the reaction cyclo[CH(O)CHCHCHCH]* → cyclo[CCH(O)CHCHCH]* + H* on Rh(211) was studied in harmonic transition-state theory on r2SCAN+rVV10//rev-vdW-DF2 (remark: the same calculation in rev-vdW-DF2 missed its lab check on barriers; the slab's lower magnetic state isn't used), where its log10 of the forward rate constant in s⁻¹ at 200 °C equals 8.9, its log10 of the forward rate constant in s⁻¹ at 300 °C equals 9.6, its log10 of the forward rate constant in s⁻¹ at 400 °C equals 10.1 and its log10 of the reverse reaction rate per site in s⁻¹ at unit coverages and 300 °C equals 7.2.

Within LAK with a full core hole on r2SCAN geometries, a random O atom in amorphous InGaZnO_x (In/Ga/Zn molar ratio 1/3/2) (defects: none) (remark: such values missed their lab check; a learned potential made the glass) is found to have a ⟨E_onset⟩ of the O K edge (mean of 32 sites, σ_abs = 0.25 Mb, broadening 1 eV, aligned to exp. ZnO peak) of 532.29 eV, a lowest site-resolved O K-edge NEXAFS onset (32 sites, threshold of 0.25 Mb, spectra broadened by 1 eV and calibrated to the experimental peak of ZnO) of 531.23 eV, a maximum O K-edge absorption onset over 32 sites (cross-section threshold 0.25 Mb, 1 eV broadening, calibrated to the measured ZnO peak) of 533.26 eV, a standard deviation (1σ) of the O K-edge absorption onset over 32 sites of 0.52 eV, a mean O K-edge onset energy of the 8 sites coordinated by 2 Ga and 1 Zn (at a cross section of 0.25 Mb, 1 eV broadening, aligned to the experimental ZnO peak) of 532.50 eV and a photon energy at which the O K-edge absorption cross-section rises to 0.25 Mb (mean of the 6 sites where the absorber is bonded to 3 Ga, 1 eV broadening, calibrated on the experimental ZnO peak) of 532.91 eV.

the PtCl2(CO)···NH3 precursor complex on the gas-phase oxidative-addition pathway to PtH(NH2)Cl2(CO) (spin singlet) was studied in r2SCAN-D4//ωB97X-D3(BJ) (remark: not checked against measurements), where its ΔH(298 K) relative to separated reactants equals -193.9 kJ/mol.

MoCl5 adsorbed on a full inhibitor layer of butanethiol (bound by BuSH + OH* → C4H9S* + H2O; 4.1 per nm²), less one molecule per cell, on amorphous WO3 with 4.1 OH per nm² (a model of tungsten's native oxide) (1.46 nm² cell) was studied in transition-state theory on r2SCAN+rVV10 (remark: not checked against measurements; one patch of a glass that a learned potential made; with estimated vibrations), where its E_a(molecular desorption, 400 °C) in the Arrhenius rate law equals 1.24 eV, its log10 of the attempt frequency for molecular desorption in s⁻¹ at 400 °C equals 17.3, its log10 of the rate constant for non-dissociative desorption in s⁻¹ at 250 °C equals 5.3, its log10 of the rate constant for non-dissociative desorption in s⁻¹ at 400 °C equals 8.0 and its log10 of the rate constant for non-dissociative desorption in s⁻¹ at 550 °C equals 9.7.

The reaction O-H* + MoOCl4 → O-MoOCl3* + HCl at a full inhibitor layer of ethanol (bound by EtOH + OH* → C2H5O* + H2O; 5.4 per nm²) on amorphous Al2O3 surface with an OH density of 7.2 nm⁻² (A = 1.11 nm² per cell) was studied in r2SCAN+rVV10 (remark: not checked against measurements; one patch of a glass that a learned potential made; the slab has a lower form), where its reaction energy from the separated reactants to the adsorbed products equals -0.69 eV.

Within rev-vdW-DF2, CH3C(CH)NC adsorbed on the Co/Si-terminated CoSi(100) surface (remark: this method missed its lab check) is found to have an energy of formation from CH4(g), NH3(g) and H2(g) of 4.70 eV.

Within optB88-vdW//r2SCAN+rVV10, an inhibitor layer of ethanol (bound by EtOH + OH* → C2H5O* + H2O) on amorphous Ta2O5 with 4.7 OH per nm² (1.27 nm² cell) (remark: r2SCAN+rVV10 missed its lab check on layers' densities and losses; one patch of a glass that a learned potential made; the slab has a lower form) is found to have a saturation coverage, until sites run out or further molecules gain over 0.7 eV less than the first of 4.7 molecules per nm².

Within r2SCAN on r2SCAN+rVV10 geometries, a free-standing (100) film of 8 cation layers cut from tetragonal (P42/nmc) HfO2 (indexed on a 3.6 × 3.6 × 5.2 Å cell, with 3 × (O replaced by 2 F) on each face per 37 Å² cell) (remark: not checked against measurements) is found to have an energy of the uncleaved crystal above the bulk monoclinic phase (space group P21/c) of 147.5 meV per cation.